First-principles data

* SiC (F-43m, cubic), Si-site P impurity at the Lomer edge dislocation with C core, Burgers vector 1/2⟨110⟩, line along ⟨110⟩, glide plane (001), core structure: 5/7 ring, one defect per 12.3 Å of line: r²SCAN (remark: this method missed its lab check in Si; the crystal between the cell's cores is strongly sheared) segregation energy to the dislocation with EF at VBM + 0.34 eV, sign chosen so that positive means attraction 0.65 eV, segregation energy to the dislocation with EF at VBM + 1.66 eV, sign chosen so that positive means attraction 0.65 eV
* AlAs (F-43m, cubic), H interstitial at the Al-core 90° Shockley partial dislocation, Burgers vector 1/6⟨112⟩, line along ⟨110⟩, glide plane (111), core structure: glide set, with the double-period reconstruction, one defect per 16.1 Å of line: HSE06 on r2SCAN geometries (remark: the same calculation in r2SCAN missed its lab check in Si; includes the potential of a charged line, which depends on the cell) segregation energy to the dislocation with EF at VBM + 0.94 eV, sign chosen so that positive means attraction 2.23 eV, segregation energy to the dislocation with EF at VBM + 1.68 eV, sign chosen so that positive means attraction 0.95 eV
* InP (F-43m), Se on P's site at the P core of the 90° Shockley partial, Burgers vector 1/6⟨112⟩, line along ⟨110⟩, glide plane (111), core structure: glide set, with the double-period reconstruction, one defect per 16.7 Å of line: HSE06 on r2SCAN geometries (remark: the same calculation in r2SCAN missed its lab check in Si; only the best place tried, as it's hardly bound or is repelled; includes the potential of a charged line, which depends on the cell) binding energy to the dislocation in charge state +1 (positive = attractive) -0.15 eV
* Ge (Fd-3m), interstitial Li at the perfect screw dislocation, Burgers vector 1/2⟨110⟩, line along ⟨110⟩, core structure: glide set, reconstructed with a double period, one defect per 16.1 Å of line: HSE06 on r2SCAN geometries (remark: the same calculation in r2SCAN missed its lab check in Si; the clean core has a lower form, which was corrected for; an electronic state is unsure) binding energy to the dislocation in charge state +1 (positive = attractive) 0.40 eV
* Si (Fd-3m, cubic), Ge_i at the 90° Shockley partial, Burgers vector 1/6⟨112⟩, line along ⟨110⟩, glide plane (111), core structure: glide set, with the double-period reconstruction, one defect per 15.4 Å of line: r²SCAN (remark: this method missed its lab check; the core shifts or is rebuilt, so it depends on the defects' spacing) defect–dislocation binding energy at midgap EF, q = 0 at the core and q = +2 in the bulk, positive for attraction 2.12 eV, binding energy to the dislocation in charge state +1 (positive = attractive) 2.09 eV, binding energy to the dislocation in charge state 0 (positive = attractive) 2.18 eV, binding energy to the dislocation in charge state -1 (positive = attractive) 2.48 eV
* GaP (F-43m, cubic), Ni replacing Ga at a full screw dislocation, Burgers vector 1/2⟨110⟩, line along ⟨110⟩, core structure: glide set, reconstructed with a double period, one defect per 15.4 Å of line: dielectric-dependent r2SCAN hybrid on r2SCAN geometries (remark: the same calculation in r2SCAN missed its lab check in Si) binding energy to the dislocation in charge state -1 (positive = attractive) 0.44 eV
* W (Im-3m, cubic), yttrium replacing tungsten at the 71-degree mixed (1/2)⟨111⟩ dislocation, dislocation with b = 1/2⟨111⟩ lying along ⟨111⟩ in the (110) slip plane, defect–image distance 8.2 Å along the line: r2SCAN on PBEsol geometries (remark: this method missed its lab check) dislocation binding energy Eb (Eb > 0 means attraction) 1.83 eV
* ZnSe (F-43m), Cu on Zn's site at the perfect screw dislocation, Burgers vector 1/2⟨110⟩, line along ⟨110⟩, lowest core structure found, one defect per 16.0 Å of line: r²SCAN (remark: this method missed its lab check in Si) binding energy to the dislocation in charge state -1 (positive = attractive) 0.24 eV, binding energy to the dislocation in charge state 0 (positive = attractive) 0.41 eV